{"formula": "bismuth dioxide", "sg": "C2/c", "case": "+2% isotropic strain within the (001) plane", "xc": "HSE06", "calculated minimum direct band gap [eV]": 2.130, "expt.": "unstrained BiO2 (monoclinic, C2/c): optical gap = 2.0 eV (powder, UV-Vis diffuse reflectance)"}
{"formula": "Li2CdSiS3Te", "sg": "Cm", "xc": "LDA+U", "calculated minimum direct band gap [eV]": 1.751}
{"formula": "CaB2S4", "sg": "I4/m", "xc": "LDA (VWN)", "calculated minimum direct band gap [eV]": 2.617}
{"formula": "n-decane (C10H22)", "case": "at 1.5 GPa", "xc": "LDA", "calculated minimum direct band gap [eV]": 6.406}
{"formula": "LiNbO3-type MgTiO3", "sg": "R3c", "case": "+1% biaxial strain in the (0001) plane", "xc": "r²SCAN+rVV10", "calculated minimum direct band gap [eV]": 4.027, "expt.": "unstrained MgTiO3 (geikielite, R-3): band gap = 3.7 eV"}
{"formula": "Cd3Zn3SSe5", "sg": "P3m1", "xc": "r²SCAN", "calculated minimum direct band gap [eV]": 1.175}
{"formula": "In2GaAlP4", "sg": "R3m", "case": "-0.8% isotropic strain within the (0001) plane", "xc": "r²SCAN", "calculated minimum direct band gap [eV]": 1.314}
{"formula": "Ca3Ga3Si2TaO14", "sg": "P321", "xc": "Hartree-Fock", "calculated minimum direct band gap [eV]": 14.86}
{"formula": "Li5PTe", "sg": "P4/mmm", "xc": "vdW-DF3-opt2", "calculated minimum direct band gap [eV]": 1.729}
{"formula": "I3F", "sg": "Cmc21", "xc": "HSE06+D3", "calculated minimum direct band gap [eV]": 2.389, "directional harmonic mean hole mass ⟨1/mh*⟩⁻¹ [m₀]": 2.394}
{"formula": "Cs2Rb2KCuSb2", "sg": "R-3m", "case": "+2% isotropic strain within the (10-10) plane", "xc": "r²SCAN", "calculated minimum direct band gap [eV]": 1.200}
{"formula": "AlSBr", "sg": "P21/m", "xc": "HSE06+D3(BJ)", "calculated minimum direct band gap [eV]": 4.051}
{"formula": "SrMg3PbN4", "sg": "Cm", "case": "under uniaxial strain of +3% in the [001] direction", "xc": "HSE06", "calculated minimum direct band gap [eV]": 1.367}
{"formula": "Pb2Sn2HgS5", "sg": "Cm", "xc": "HSEsol", "calculated minimum direct band gap [eV]": 0.960}
{"formula": "orthorhombic AgCNS", "sg": "Pnnm", "case": "+1% biaxial strain in the (001) plane", "xc": "TM", "calculated minimum direct band gap [eV]": 2.343}
{"formula": "CdI2-type silicon disulfide", "sg": "P-3m1", "xc": "r²SCAN", "calculated minimum direct band gap [eV]": 2.325}
{"formula": "SbS2", "sg": "C2/m", "xc": "r²SCAN0", "calculated minimum direct band gap [eV]": 3.014}
{"formula": "B2S2O9", "sg": "C2", "case": "at 3 GPa", "xc": "HSE06+D3", "calculated minimum direct band gap [eV]": 9.781, "directional harmonic mean hole mass ⟨1/mh*⟩⁻¹ [m₀]": 2.245}
{"formula": "S", "sg": "P21/c", "case": "at 6 GPa", "xc": "vdW-DF-C09", "calculated minimum direct band gap [eV]": 1.671}
{"formula": "indium(III) oxide", "sg": "Cmc21", "case": "-3% isotropic strain within the (001) plane", "xc": "HSE06", "calculated minimum direct band gap [eV]": 2.803, "directional harmonic mean hole mass ⟨1/mh*⟩⁻¹ [m₀]": 2.419, "strain energy [meV/atom]": 11.56, "average in-plane stress (tensile positive) [GPa]": -3.025, "expt.": "unstrained In2O3 (Ia-3): band gap = 2.6 eV"}
{"formula": "MgPb2Zn3Te6", "sg": "Pmm2", "case": "using the MgCd2Zn3Te6 cell parameters", "xc": "PBEsol", "calculated minimum direct band gap [eV]": 0.797}
{"formula": "InAl3STe5", "sg": "Cm", "case": "using the InSb3STe5 cell parameters", "xc": "DD-r²SCANH", "calculated minimum direct band gap [eV]": 1.916}
{"formula": "BaGe2Te3", "sg": "P-3m1", "case": "on the lattice of BaSn2Te3", "xc": "HSE06", "calculated minimum direct band gap [eV]": 1.475}
{"formula": "In3GaSe3S", "sg": "Cm", "case": "-1% isotropic strain within the (100) plane", "xc": "rev-vdW-DF2", "calculated minimum direct band gap [eV]": 0.541}
{"formula": "AlGaN2", "sg": "P-3m1", "xc": "HSE06", "calculated minimum direct band gap [eV]": 3.588}
{"formula": "YAlN2", "sg": "C2/m", "xc": "r²SCAN", "calculated minimum direct band gap [eV]": 2.099}
{"formula": "YSCl", "sg": "Pmmn", "xc": "LDA", "calculated minimum direct band gap [eV]": 2.668}
{"formula": "Mg2ZnBN3", "sg": "P63/mmc", "case": "-1.5% isotropic strain within the (0001) plane", "xc": "DD-PBE0", "calculated minimum direct band gap [eV]": 2.494}
{"formula": "Na3TeF", "sg": "Pm-3m", "case": "+1.5% biaxial strain in the (001) plane, other dimensions held", "xc": "HSE06", "calculated minimum direct band gap [eV]": 3.194, "directional harmonic mean hole mass ⟨1/mh*⟩⁻¹ [m₀]": 0.769, "strain energy [meV/atom]": 2.052, "average in-plane stress (tensile positive) [GPa]": 1.069}
{"formula": "Na4Li4HfTiO8", "sg": "P-1", "xc": "M08-SO", "calculated minimum direct band gap [eV]": 6.785}
{"formula": "Pb7STe6", "sg": "R-3m", "case": "at 4 GPa", "xc": "MS0", "calculated minimum direct band gap [eV]": 0.519}
{"formula": "NaRhS2", "sg": "R-3m", "xc": "QSGW", "calculated minimum direct band gap [eV]": 2.440}